CrAs2 [Pnn2] by N12 → heat of formation -0.16 eV/atom
Pt2AgNiSi4 [Pm] by r²SCAN → lattice constant a 5.511 Å, b-axis lattice constant 3.552 Å, length of lattice vector c 6.030 Å, theoretical density 9.415 g/cm³, nearest-neighbor distance averaged over all atoms 2.387 Å, lattice angle β of the conventional cell 90.44 degrees
BaIrGa2 [R-3m] by r²SCAN → volume per atom 23.7 Å^3/atom
InPSTe2 [Imm2, no. 44], at 0.5 GPa by r²SCAN → lattice constant a 3.987 Å, b-axis lattice constant 5.708 Å, length of lattice vector c 23.91 Å, theoretical density 5.287 g/cm³, nearest-neighbor distance averaged over all atoms 2.697 Å, shortest S nearest-neighbour distance 2.611 Å
MgPb3Sn2Se6 [P3m1, no. 156], +2% uniaxial strain along [11-20], other dimensions held by r²SCAN → nearest-neighbor distance averaged over all atoms 2.975 Å, shortest Se nearest-neighbour distance 2.809 Å, longest Se bond length in the first coordination shell 3.121 Å
In2Ga4P3Sb3 [P3m1, no. 156] by PET-OMAD-S (machine-learned potential) → heat of formation -0.14 eV/atom
Tl2RuCl2Br4 [C2/m, no. 12], -1.5% biaxial strain in the (010) plane by SOGGA → theoretical VBM–CBM gap 0.00 eV
Mo2ReSSe5 [Cm], at 4 GPa by r2SCAN+D3(BJ) → DOS near E_F (about ±0.2 eV) 0.431 states/eV per atom